Calculated properties

gaseous PF2, name: phosphorus difluoride by ωB97X-D3(BJ) => P-F distance (center to ligand) 1.588 Å, F-P-F angle 99 degrees